Calculated properties

| formula | case | theory | remark | oxygen-17 quadrupolar coupling C_Q [MHz] |
|---|---|---|---|---|
| amorphous InGaZnO4 quenched at 270 K/ps | O atom (bonded to 1 Ga and 3 Zn; 3.86 Å from the defect) at an O vacancy holding one H (charge +1; as H on metal; the missing O was bonded to 2 In and 2 Ga; nearest metals Ga at 1.8 Å, In at 2.1 Å, Ga at 2.3 Å, In at 2.5 Å and In at 3.6 Å) | LAK on r2SCAN geometries | such values missed their lab check; a learned potential made the glass | 2.53 |